Calculated properties

We ran rev-vdW-DF2 on an ordered monolayer of the thiol C10H5F17S (R-SH → RS* + ½ H2, R = 1H,1H,2H,2H-perfluorodecyl) on bare Al(111) (3.63 molecules per nm², 1 per cell) (remark: this kind of calculation missed its lab check; such changes were mostly too negative; a thicker slab binds a little more weakly) and found that its work function difference (coated minus uncoated) is 0.48 eV.

We ran optB88-vdW on rev-vdW-DF2 geometries on an ordered monolayer of the thiol C11H22S (R-SH → RS* + ½ H2, R = undec-10-enyl) on clean Rh(111) single-crystal surface (surface density 5.36 molecules per nm², 1 in each cell) (remark: this kind of calculation missed its lab check; such changes were mostly too negative; noisy by about 0.05 eV) and found that its work function difference (coated minus uncoated) is -1.56 eV.

We ran r2SCAN+rVV10 on rev-vdW-DF2 geometries on an ordered monolayer of the carboxylic acid C5H10O2 (R-COOH → RCOO* + H*, R = butyl, H* on a surface anion) on clean monoclinic ZrO2(001) (surface density 2.48 molecules per nm², 2 in each cell) (remark: this kind of calculation missed its lab check; such changes were mostly too negative; the surface may rebuild to a lower form; includes a rearrangement of the surface) and found that its WF shift vs. uncoated substrate (flat-band vacuum-level step) is -1.49 eV.